First-principles data

Q: What does r2SCAN give for BaCo2Ga6Al3 intermetallic (P6/mmm)?
A: The mass per unit volume is 6.04 g/cm^3, the decomposition energy ΔE_d (compound minus competing phases) is 24 meV/atom, the E_coh per atom is 3.66 eV atom⁻¹ and the DOS at the Fermi level is 0.12 per eV per atom.

Task: estimate the r2SCAN result for lithium niobium oxide (LiNb2O5) (Cmcm).
Answer: average volume per atom 12.5 Å^3/atom

Task: estimate the r2SCAN+rVV10 result for barium strontium oxide (BaSr4O5) (I4/mmm).
Answer: average volume per atom 17.9 Å^3/atom

Q: What does r2SCAN give for strontium palladium silicide (SrPdSi) (P213)?
A: The average volume per atom is 23.2 Å^3/atom.

Task: estimate the r2SCAN+rVV10 result for molybdomenite (PbSeO3).
Answer: electron effective mass for density of states calculations 0.66 m0, lightest principal electron mass 0.47 m0, electron effective mass in the heaviest direction 1.29 m0, interband spacing to the next-higher band at the electron band edge 0.61 eV, hole density-of-states effective mass 3.17 m0 and minimum eigenvalue of the hole effective-mass tensor 1.17 m0

Task: estimate the PBE result for Ni2HfTe2 (P-3m1).
Answer: mass per unit volume 7.79 g/cm^3, decomposition energy ΔE_d (compound minus competing phases) 53 meV/atom, E_coh per atom 4.62 eV atom⁻¹ and DOS at the Fermi level 0.24 per eV per atom

Q: What does r2SCAN+rVV10 give for Cs2S3 (Cmc21)?
A: The formation energy per atom is -1.02 eV atom⁻¹.

Q: What does r2SCAN give for RbH (P63/mmc)?
A: The conduction-band effective mass is 0.48 m0.